DFT (PBEsol) run on Zn2AgBa (space group #166) finished: min. optical phonon freq. at Γ (imag. as negative) = 50.30 cm⁻¹, ab-plane electron-phonon resistivity at 300 K = 28.80 micro-ohm cm, e-ph resistivity at 300 K (I ∥ c) = 71.57 micro-ohm cm, electron-phonon coupling parameter = 0.733, electronic mean free path ℓ at 300 K = 4.011 nm
hybrid DFT (HSE06) run on TlBiS2 (thallium bismuth disulfide) (space group #160) (remark: without LO-TO splitting) finished: highest-frequency Γ mode without LO–TO splitting = 250 cm⁻¹
DFT (PBEsol) run on hcp palladium finished: DOS within ~0.4 eV of E_F = 1.881 states/eV per atom, direction-averaged ω_p = 6.747 eV, Drude plasma energy ħω_p along the c axis = 6.641 eV, mean ρ_0 × λ over crystal directions = 4.040 10⁻¹⁶ Ω m², ρλ figure of merit for basal-plane transport = 3.770 10⁻¹⁶ Ω m², bulk resistivity × MFP, c direction = 4.713 10⁻¹⁶ Ω m² [expt.: Pd (Fm-3m): plasma energy 6.5 eV (crystalline, Drude range up to 0.16 eV, damping 0.16 eV, optical), plasma energy 5.5 eV]
DFT (r2SCAN) run on CdO (space group F-43m) finished: directionally averaged lattice thermal conductivity κ_L at 300 K = 16.52 W/(m K), κ_l,avg (300 K, no isotope scattering) = 17.15 W/(m K)
DFT (r2SCAN) run on SrWF6 (space group P312) finished: V/N = 16.9 Å³/atom
MS-PBEl run on zinc-blende ZnS (space group #216), +1% biaxial strain in the (111) plane, other dimensions held (remark: doubtful: the pseudopotential, basis or grid may have caused an error) finished: E_strained − E_unstrained = 2.490 meV per atom, mean biaxial stress (tension positive) = 1.987 GPa
DFT (PBEsol) run on Sc4As3S (space group #65), -1% biaxial strain in the (001) plane finished: theoretical VBM–CBM gap = 0.00 eV
DFT (r2SCAN) run on BiSr2Cl (space group #166) finished: hole effective mass (harmonic mean over directions) = 0.416 mₑ
PET-MAD-S 1.6+D3(BJ) (machine-learned potential) run on PS (space group C2/c), at 3 GPa finished: min. optical phonon freq. at Γ (imag. as negative) = 10.84 cm⁻¹
SevenNet-l3i5 (machine-learned potential) run on HfIr (space group P4/mmm) finished: enthalpy of formation = -0.90 eV/atom [expt.: HfIr (phase not stated): formation enthalpy -196.1 kJ/mol (crystal structure not reported)]
MACE-MPA-0 (machine-learned potential) run on Sc2O2S (scandium oxysulphide) (space group #164) finished: bulk modulus K = 129 GPa
DFT (r2SCAN) run on PtBa2H4 (space group #139) finished: electron effective mass = 0.53 mₑ
DFT (PBEsol) run on NbHfF6 (space group #225) (remark: doubtful: a missing or small moment may come from starting with too little spin, or none) finished: theoretical VBM–CBM gap = 0.00 eV
rVV10 run on InPt2F8 (space group #12) finished: min. optical phonon freq. at Γ (imag. as negative) = -52.80 cm⁻¹
PET-MAD-S 1.6+D3(BJ) (machine-learned potential) run on ZnPbNa2F6 (space group #225) finished: min. optical phonon freq. at Γ (imag. as negative) = -148.1 cm⁻¹
DFT (PBEsol) run on Al2B2P3Sb (space group #160) finished: enthalpy of formation = -0.14 eV/atom
BEEF-vdW run on AuCuIn2Te4 (space group I-4) finished: theoretical VBM–CBM gap = 0.00 eV
PET-OMat-S (machine-learned potential) run on ZrPdCu4 (space group F-43m) finished: isotropic aggregate V_P = 4.801 km s⁻¹, transverse sound velocity v_t of the polycrystalline aggregate = 2.409 km s⁻¹, θ_D^el = 335.6 K
DFT (r2SCAN) run on Zr6HfAl (space group P-6m2) finished: DOS within ~0.2 eV of E_F = 0.733 states/eV per atom
DFT (PBEsol) run on Si5C (space group I-4m2), +0.75% biaxial strain in the (001) plane finished: DOS within ~0.2 eV of E_F = 0.060 states/eV per atom, E_strained − E_unstrained = 1.102 meV per atom, mean biaxial stress (tension positive) = 1.474 GPa
DFT (PBEsol) run on La2OTeS (space group #46) finished: bulk modulus K = 71 GPa
HSEsol+SOC run on Pd2PtTi (space group #123) finished: theoretical VBM–CBM gap = 0.00 eV
PET-MAD-S 1.6 (machine-learned potential) run on SrAu2AgGe (space group Imm2) finished: bulk modulus K = 74 GPa
BEEF-vdW run on ordered In0.25Ga0.75P0.75Sb0.25 (space group #6), +4.5% shear strain between [010] and [100] finished: min. optical phonon freq. at Γ (imag. as negative) = 47.03 cm⁻¹
PET-OMat-S (machine-learned potential) run on D022 Ni3V, +3.38% shear strain between [100] and [001] (remark: without LO-TO splitting) finished: highest-frequency Γ mode without LO–TO splitting = 270 cm⁻¹
PET-OMat-S (machine-learned potential) run on CdLi4N2 (space group #166) finished: elastic modulus C44 = 35.15 GPa, Hill-averaged Poisson ratio = 0.222, isotropic aggregate V_P = 5.796 km s⁻¹, transverse sound velocity v_t of the polycrystalline aggregate = 3.466 km s⁻¹, θ_D^el = 509.8 K
HISS run on Ta2IrCo3 (space group R-3m) (remark: doubtful: the cells may be in different spin or electronic states, so their differences needn't come from the stated change) finished: V/N = 14.2 Å³/atom
PET-OMat-S (machine-learned potential) run on ordered Mg0.5Cd0.5Sc (space group #123), on the lattice of MgSc2In finished: min. optical phonon freq. at Γ (imag. as negative) = 116.8 cm⁻¹
rMS-RPBEl run on ordered In0.75Ga0.25P0.75As0.25 (space group #6), at 4 GPa finished: V/N = 24.1 Å³/atom
DFT (PBEsol) run on AgMgNaF6 (space group #149) (remark: doubtful: the cells may be in different spin or electronic states, so their differences needn't come from the stated change; without LO-TO splitting) finished: highest-frequency Γ mode without LO–TO splitting = 435 cm⁻¹
DFT (r2SCAN) run on Al4Ga2N5P (space group #156), +1.5% biaxial strain in the (11-20) plane finished: V/N = 12.3 Å³/atom
PET-OMat-S (machine-learned potential) run on V4GaSnC2 (space group P-6m2) finished: Hill-averaged shear modulus G_H = 101.0 GPa, Hill Young's modulus E_H = 248.3 GPa, elastic modulus C11 = 282.1 GPa, elastic modulus C12 = 79.15 GPa, elastic modulus C13 = 95.40 GPa, elastic modulus C33 = 270.1 GPa